DFT results

r2SCAN+rVV10 run on Zn3Cu2Ni(10-10) (P-3m1), 10.6 Å thick layer finished: work function = 4.50 eV
HSE06 hybrid DFT run on Sn4CuAuNi2(10-10) (P-3m1), 7.0 Å thick layer finished: work function = 4.13 eV